Calculated properties

PBEsol predicts that GaMg₄Pt₂Sn (space group P-6m2, hexagonal) (uniaxially strained by -0.5% along [1-100]) has a mean atomic volume of 18.5 Å3/atom.
r2SCAN predicts that BPRu₂Sc (space group Cmcm, orthorhombic) has a mean atomic volume of 14.2 Å3/atom.
rVV10 predicts that C₅₄H₅₈Ge₂ (space group P-1, triclinic) has a mean atomic volume of 9.2 Å3/atom.
vdW-DF-C09 predicts that AsGa₂In₂N₃ (space group R3m, rhombohedral) has a mean atomic volume of 16.4 Å3/atom.